Computed values

* Rb₂LiYF₆ [Fm-3m]: r²SCAN volume 15.5 Å³ per atom